Formula  Space group  System  Theory  Lattice thermal conductivity within one 100 nm grain (a) [W/(m K)]  Lattice thermal conductivity within one 100 nm grain (b) [W/(m K)]  Lattice thermal conductivity within one 100 nm grain (c) [W/(m K)]
BaMgSe2  Pnma  at 300 K  r2SCAN+rVV10  1.0  1.4  0.78